three-coordinate oxygen vacancy neighboring titanium in the polar HfO$_{2}$ polymorph at a relative chemical potential Δμ(O) of −4.5 eV / HSE06 / optical ionization energy of the first trapped electron: 4.02 eV / BE: 0.535 eV
threefold-coordinated oxygen vacancy adjacent to Sn in ZrO$_{2}$ at Δμ(O) = −3 eV / r²SCAN (Freysoldt) / optical ionization energy of the first trapped electron: 2.97 eV / effective electron correlation energy U: -0.599 eV / BE: 0.376 eV